First-principles data

The Ru–vacancy pair moving on the Co sublattice in fluorite-type CoSi$_{2}$ (path: the lowest for long-range travel) was studied in DFT (PBEsol) (remark: not checked against measurements), where its migration barrier equals 2.30 eV. Within hybrid DFT (HSE06), B hopping between interstitial positions in ferroelectric orthorhombic HfO$_{2}$ (path: the lowest for long-range travel along one line, charge -1) (remark: not checked against measurements) is found to have a migration barrier of 1.35 eV. Ni hopping between interstitial positions in beta-Ga$_{2}$O$_{3}$ (path: the lowest for long-range travel along one line, charge +2) was studied in DFT (r2SCAN) (remark: not checked against measurements), where its migration barrier equals 0.53 eV. The Ru–vacancy pair moving on the Ir sublattice in Ir (path: the lowest for long-range travel) was studied in RPBE, where its migration barrier equals 2.66 eV. Within DFT (r2SCAN), the Zr–vacancy pair moving on the Ag sublattice in Ag (path: the lowest for long-range travel) is found to have a migration barrier of 0.65 eV. Ti migration by the interstitial mechanism in monoclinic ZrO2 (space group P21/c) (path: the lowest for long-range travel along one line, charge +4) was studied in DFT (PBEsol) (remark: not checked against measurements), where its migration barrier equals 2.19 eV. the Si vacancy on the Si termination of C40-phase VSi$_{2}$(10$\bar{1}$1) (lowest-energy surface reconstruction found within the (1×1) cell) was studied in RPBE (remark: the same calculation in r2SCAN missed its lab check on pure metals' adatoms; uses lower magnetic states in which it wasn't relaxed; this form of the face wouldn't be stable in equilibrium; the path runs obliquely to this direction), where its migration barrier along [010] equals 1.09 eV, its activation energy Q for [010] diffusion, formation plus migration, at exact stoichiometry and 300 °C equals 1.49 eV, its migration energy barrier transverse to [010] equals 1.09 eV and its E$_{f}$ + E$_{m}$, diffusion ⊥ [010], stoichiometric, 300 °C equals 1.49 eV. Within DFT (r2SCAN), Ti hopping between interstitial positions in W$_{2}$N (space group I4$_{1}$/amd, No. 141) (remark: not checked against measurements; the host's order may not be its lowest; the ideal crystal is unstable in this method; a lower, disordered structure isn't counted) is found to have a migration energy along [100] of 1.65 eV, a migration barrier in all three dimensions of 1.75 eV and a solution energy at the highest saddle point, relative to bulk Ti of 6.90 eV. Within PBEsol on r²SCAN geometries, Ru hopping between interstitial positions in VN (space group P$\bar{6}$m2, No. 187) (remark: not checked against measurements; a lower path may be missing) is found to have a migration energy along [001] of 1.17 eV, an upper bound on the migration barrier for three-dimensional diffusion of 1.34 eV, a solution energy at the highest saddle point, relative to bulk Ru of 13.36 eV and a diffusion barrier between interstitial sites, excluding paths that rest on a host atom's site of 0.53 eV. diffusion of the interstitial H in bulk CsCl-type RhAl was studied in RPBE (remark: not checked against measurements), where its migration energy equals 0.34 eV. Within DFT (r2SCAN), Al-Ir divacancy in Al3Ir (space group P63/mmc) (remark: this method missed its lab check on diffusion in compounds; a lower path may exist; may not be converged with the cell's size; the crystal distorts easily, so it may depend on the cell) is found to have a migration barrier along c of 3.77 eV and a migration barrier along the c axis relative to the lowest metastable state on the path of 3.66 eV. Within DFT (r2SCAN), H hopping between interstitial positions in rock salt TaC (space group Fm$\bar{3}$m, No. 225) (path: the lowest for long-range travel) (remark: not checked against measurements) is found to have a migration barrier of 0.37 eV, a pressure derivative of the migration barrier, dE_m/dP of -0.9 Å3, a rate of change of the diffusion barrier with equibiaxial tensile strain in the (001) plane of 29 meV/% and a slope of the hopping barrier versus tensile strain for uniaxial loading along [100] of 12 meV/%. Within RPBE, F hopping between interstitial positions in hexagonal close-packed Ti (path: the lowest for long-range travel) is found to have a migration barrier of 1.20 eV. Within optB86b-vdW on r²SCAN geometries, v$_{\mathrm{Si}}$ migration in Ti$_{3}$SiC$_{2}$ (space group P6$_{3}$/mmc, No. 194) (native-atom diffusion, not impurity diffusion) (remark: not checked against measurements; activation energies built on it missed their lab check) is found to have a migration barrier within the (001) plane of 0.71 eV. Within RPBE, a vacancy on the Ni sublattice at the Ni/Si-terminated (110) facet of L1_2-type Ni$_{3}$Si (unreconstructed, termination with the lowest surface energy) (remark: the same calculation in r2SCAN missed its lab check on pure metals' adatoms; uses lower magnetic states in which it wasn't relaxed) is found to have a migration barrier along [001] of 0.88 eV and an activation energy Q for [001] diffusion, formation plus migration, at exact stoichiometry and 300 °C of 1.27 eV. The Ti self-interstitial in TiSi$_{2}$ (space group Fddd, No. 70) (a < b < c) was studied in RPBE (remark: the same calculation in r2SCAN missed its lab check on diffusion in compounds), where its migration energy along a equals 0.86 eV, its total activation enthalpy of diffusion along [100], ΔH$_{f}$ + ΔH$_{m}$, at stoichiometry and 300 °C equals 4.66 eV, its E$_{m}$ along b equals 0.96 eV, its b-axis diffusion activation energy, E$_{f}$ + E$_{m}$, stoichiometric crystal at 300 °C equals 4.76 eV, its migration barrier along c equals 0.86 eV and its Q∥c (formation plus migration), stoichiometric crystal at 300 °C equals 4.66 eV. diffusion of the Sc vacancy along the coincidence interface of Al3Sc(111) with N-terminated WC-type TaN(0001) (1:4 supercell match, relative rotation 0°, with the strain (-1.6% and -1.6%) applied to TaN) was studied in DFT (r2SCAN) (remark: this method missed its lab check; an idealized interface), where its migration barrier along [10$\bar{1}$] equals 2.70 eV, its migration barrier along [$\bar{1}$2$\bar{1}$] equals 2.70 eV, its excess migration barrier over bulk for the easiest direction equals -1.18 eV and its migration barrier in the easiest direction minus the bulk's, plus the segregation energy equals -1.85 eV. Within HSE06 on r²SCAN geometries, Co diffusion by exchange with a vacancy in MoN (space group Pnma, No. 62) (Mo-site substitution plus Mo vacancy, b < c < a cell convention) (remark: not checked against measurements; the perfect host can distort, which makes this less sure; a hybrid on so coarse a k-mesh is unreliable in a metal; activation energies built on it missed their lab check) is found to have a migration energy along [010] of 2.46 eV. Cu_ad on Al/Cu-terminated C2/m-CuAl(20$\bar{1}$) (ideal cut, cell with β = 125°) was studied in RPBE (remark: the same calculation in r2SCAN missed its lab check on pure metals' adatoms; a lower form of the defect may exist; another, rearranged cut of this plane is lower; this ideal face wouldn't be stable in equilibrium), where its migration barrier along [0$\bar{1}$0] equals 0.89 eV. diffusion of the Ti vacancy along the Σ5 (310)[001] symmetric tilt grain boundary in rock-salt TiN was studied in DFT (PBEsol) (remark: not checked against measurements), where its migration barrier along [001] equals 3.22 eV, its migration barrier along [1$\bar{3}$0] equals 2.34 eV, its excess migration barrier over bulk for the easiest direction equals -1.67 eV and its migration barrier in the easiest direction minus the bulk's, plus the segregation energy equals -2.01 eV. Within RPBE, a surface Si vacancy on Si-terminated TiSi(110) (FeB structure) (lowest-energy surface reconstruction found within the (1×1) cell) (remark: the same calculation in r2SCAN missed its lab check on pure metals' adatoms; uses lower magnetic states in which it wasn't relaxed; this form of the face wouldn't be stable in equilibrium) is found to have a migration barrier along [001] of 1.14 eV and a migration energy barrier transverse to [001] of 2.08 eV. Within RPBE on r²SCAN geometries, v$_{\mathrm{Ti}}$ migration in Ti$_{2}$CN (space group I4$_{1}$/amd, No. 141) (chemically ordered alloy, host-atom diffusion) (remark: not checked against measurements; activation energies built on it missed their lab check) is found to have a migration barrier in all three dimensions of 4.26 eV. Within DFT (PBEsol), Br hopping between interstitial positions in Si (path: the lowest for long-range travel, charge +1) (remark: a change of spin could lower the barrier) is found to have a migration barrier of 1.56 eV. Within RPBE on r²SCAN geometries, Ir diffusion by exchange with a vacancy in Rh (space group Fm$\bar{3}$m, No. 225) (replacing rhodium, with a rhodium-site vacancy as its partner) (remark: not checked against measurements) is found to have a migration barrier in all three dimensions of 2.11 eV, a highest saddle-point energy for solute jumps, relative to the most stable solute–vacancy pair of 2.11 eV and an E$_{b}$(solute–vacancy), with E$_{b}$ > 0 for attraction of 0.03 eV. W migration by the vacancy mechanism in anatase TiO2 (space group I41/amd) (path: the lowest for long-range travel along one line, on Ti's site, paired with a vacancy of Ti, charge -2) was studied in DFT (PBEsol) (remark: not checked against measurements), where its migration barrier equals 2.55 eV, its pressure derivative of the migration barrier, dE_m/dP equals 1.6 Å3, its rate of change of the diffusion barrier with equibiaxial tensile strain in the (001) plane equals 227 meV/%, its lower limit over orientations of the slope of hopping barrier versus tensile strain, uniaxial loading along [100] equals 68 meV/% and its maximum strain derivative of the migration barrier over orientations, uniaxial stress along [100] (tensile strain positive) equals 120 meV/%. Within hybrid DFT (HSE06), B hopping between interstitial positions in diamond (C) (path: the lowest for long-range travel, charge -1) is found to have a migration barrier of 4.06 eV. Ni diffusion by exchange with a vacancy in W (space group Im$\bar{3}$m, No. 229) (replacing tungsten, with a tungsten-site vacancy as its partner) was studied in PBEsol on r²SCAN geometries (remark: not checked against measurements), where its migration barrier in all three dimensions equals 1.61 eV, its highest saddle-point energy for solute jumps, relative to the most stable solute–vacancy pair equals 0.67 eV and its E$_{b}$(solute–vacancy), with E$_{b}$ > 0 for attraction equals 0.24 eV. Within DFT (r2SCAN), Cu migration by the interstitial mechanism in Nb2N (space group P-31m) (remark: not checked against measurements) is found to have a migration barrier within the (001) plane of 1.44 eV, an upper bound on the migration barrier for three-dimensional diffusion of 2.75 eV and a solution energy at the highest saddle point, relative to bulk Cu of 5.49 eV. diffusion of the Ni self-interstitial along the coincidence interface of Si-terminated NiSi2(111) with Si-terminated 3C-SiC(111) (9:13 supercell match, relative rotation 13.9°, with the strain (2.9% and 2.9%) applied to SiC) was studied in DFT (r2SCAN) (remark: this method missed its lab check; an idealized interface; the defect's lowest form includes an antisite, and might come apart), where its migration barrier along [$\bar{1}$01] equals 2.22 eV and its migration barrier along [1$\bar{2}$1] equals 2.22 eV. A missing Sc atom in Al$_{3}$Sc (space group Pm$\bar{3}$m, No. 221) was studied in RPBE (remark: the same calculation in r2SCAN missed its lab check on diffusion in compounds; a lower path may exist), where its migration barrier equals 3.24 eV and its activation energy for diffusion (formation + migration), stoichiometric crystal at 300 °C equals 4.32 eV. the Ti adatom on Al-terminated D022 Al3Ti(001) (ideal cut, lowest-energy termination) was studied in DFT (PBEsol) (remark: the same calculation in r2SCAN missed its lab check on pure metals' adatoms; its lowest form is Ti on Al's site plus Al adatom; uses lower magnetic states in which it wasn't relaxed), where its migration barrier equals 1.70 eV, its diffusion activation energy Q = E$_{f}$ + E$_{m}$, stoichiometric crystal at 300 °C equals 3.55 eV and its migration barrier counted from the lowest metastable state on its path equals 0.97 eV. Within optB86b-vdW on r²SCAN geometries, Pt diffusion by exchange with a vacancy in TaSi$_{2}$ (space group P6$_{2}$22, No. 180) (replacing silicon, with a silicon-site vacancy as its partner) (remark: not checked against measurements; activation energies built on it missed their lab check) is found to have a migration energy along [001] of 0.82 eV, an upper bound on the migration barrier for three-dimensional diffusion of 0.82 eV and a highest saddle-point energy for solute jumps, relative to the most stable solute–vacancy pair of 0.82 eV.